When the point defect Si_Au in auricupride (Cu3Au) (1 of 8 replaced) is calculated with HSE06 hybrid DFT, the near-Fermi-level density of states (DOS, window half-width ≈ 0.4 eV) is 0.229 states/eV per atom.